DFT results

compound; symmetry; theory; lowest optical phonon at the zone centre (negative if imaginary) [cm⁻¹]
Ti-Au-Al compound TiAu3Al8; C222; MACE-MPA-0 (machine-learned potential); -47.87